Calculated properties

crystal  space group  theory  cell volume per atom [Å3/atom]
CuNiPdSn  F-43m, #216  MACE-MPA-0 (machine-learned potential)  14.6
AgF5K  C2/m, #12  r2SCAN  14.7
PtSeSn  Pca21, #29  PET-OMat-S (machine-learned potential)  21.4
ordered NbAs0.5P0.5  Cm, #8  PET-MAD-S 1.6 (machine-learned potential)  16.8
Tl3Sb2AsTe6  C2/m  SevenNet-l3i5 (machine-learned potential)  33.8
Co12NiPtRh2  I4/mmm, #139  PET-OMat-S (machine-learned potential)  11.7
CuNi3  P4/mmm, #123  r2SCAN+rVV10  10.6
MoSi2-type Al2Os  -  SevenNet-0 (machine-learned potential)  14.2